amorphous InGaZnO4 (cooled at 3 K/ps), Ga atom (with a share of the trapped electrons; neighbours O at 1.90, 1.91 and 1.95 Å; nearest metal In at 2.73 Å; 2.55 Å from the defect) at an O vacancy holding one H (charge -1; as H on metal; the missing O was bonded to 3 Ga; nearest metals Ga at 1.9 Å, Ga at 2.4 Å, Ga at 2.5 Å, Ga at 2.7 Å and Zn at 3.4 Å) | r²SCAN (remark: not checked against measurements; a learned potential made the glass; it may ionize in a larger cell; metals trap two of the electrons, and in HSE06 such forms are almost never as stable as charge +1; without the cell's charged background, about 0.2 eV higher per unit of positive charge; with the core hole its sign may differ) | Ga 1s BE shift (initial state only) vs. mean Ga BE of the defect-free film -0.09 eV | Ga 1s BE shift (initial state only, same atom, defective minus pristine) -0.15 eV
m-zirconium oxide, oxygen-site tellurium (Te_O), O site with Zr coordination number 3 and average bond distance 2.09 Å, supercell moment 1 μB for charge +3, 0 μB for charge +2, metastable atomic arrangement for charge +3 | DD-r²SCAN (remark: it has rearranged away from the named sites; one charge is never the lowest (negative U); such barriers missed their lab check, and real ones can be far lower) | classical activation energy for electron capture at charge +3, from the CC diagram 1.85 eV | activation barrier for capture of an electron at charge +3, Marcus model 1.96 eV